- Ba5 F36 Ge1 K6 Li5 Tl1 Zn6 (Cm, monoclinic): DFT-r2SCAN E_form -3.15 eV/atom